Simulation summary

| crystal | system | theory | remark | Fermi-level-independent charge state in the band gap of amorphous InGaZnO4 [e] |
|---|---|---|---|---|
| O-vacancy defect near the interface of an amorphous SiO2 film on amorphous InGaZnO4 (model #2) | at a depth of 2.3 Å in amorphous InGaZnO4 from interface 1 | r²SCAN | one site in one model; shallow levels aren't counted; the defect moves or rebonds away from this site; a lower structure may be missing | 2 |